Calculated properties

Q: What does harmonic transition-state theory on r2SCAN+rVV10//rev-vdW-DF2 give for the reaction Ir(hfac)(CO)2* + O* → Ir(CO)2* + CF3C(O)2CHC(CF3)O* on Ir(211) precovered with 5.5 O per nm² (1.82 nm² cell, hfac: hexafluoroacetylacetonate) (remark: the same calculation in rev-vdW-DF2 missed its lab check on clean surfaces' barriers; the layer rearranges into a higher form than its reference, and a lower one may exist; the barrier may be too high, as the path starts above the reactants' lowest state; the search may have missed a lower arrangement of the layer; the barrier may be too low, as DFT didn't follow the whole path; DFT didn't follow the whole path; may be too fast, as any rise to the separated fragments isn't counted)?
A: The log10 of the forward rate constant in s⁻¹ at 200 °C, per site at unit coverages is -0.9, the log10 of the forward rate constant in s⁻¹ at 300 °C, per site at unit coverages is 1.6 and the log10 of the forward rate constant in s⁻¹ at 400 °C, per site at unit coverages is 3.4.

Q: What does harmonic transition-state theory on optB88-vdW//rev-vdW-DF2 give for the reaction Ru(MeCp)2* → Ru(MeCp)* + (MeCp)* on Ru(0001) precovered with 7.5 CO per nm² (simulation cell of 1.59 nm² in the surface plane) (remark: the same calculation in rev-vdW-DF2 missed its lab check on clean surfaces' barriers; may be too fast, as any rise to the separated fragments isn't counted)?
A: The log₁₀ of the forward rate constant k_f (s⁻¹) at 200 °C is -1.6, the log₁₀ of the forward rate constant k_f (s⁻¹) at 300 °C is 0.9 and the log₁₀ of the forward rate constant k_f (s⁻¹) at 400 °C is 2.6.

Task: estimate the harmonic transition-state theory on r2SCAN+rVV10//rev-vdW-DF2 result for the reaction MoCp2Cl2* → MoCp2Cl* + Cl* on Mo(110) precovered with 5.7 CH3 per nm² (1.75 nm² cell) (remark: the same calculation in rev-vdW-DF2 missed its lab check on clean surfaces' barriers; an adsorbed state may be short-lived; may be too fast, as any rise to the separated fragments isn't counted).
Answer: log₁₀ of the forward rate constant k_f (s⁻¹) at 200 °C 7.0, log₁₀ of the forward rate constant k_f (s⁻¹) at 300 °C 8.0 and log₁₀ of the forward rate constant k_f (s⁻¹) at 400 °C 8.7

Task: estimate the harmonic transition-state theory on r2SCAN+rVV10//rev-vdW-DF2 result for the elementary step cyclo[CCCHCHCHCH]* + O* -> cyclo[CCCCHCHCH]* + OH* on the Rh(100) surface (remark: the same calculation in rev-vdW-DF2 missed its lab check on barriers).
Answer: log10 of the forward rate constant in s⁻¹ at 200 °C, per site at unit coverages -0.1, log10 of the forward rate constant in s⁻¹ at 300 °C, per site at unit coverages 2.1, log10 of the forward rate constant in s⁻¹ at 400 °C, per site at unit coverages 3.7 and log10 of the site-normalized backward rate constant in s⁻¹ at unit coverages, 300 °C 12.2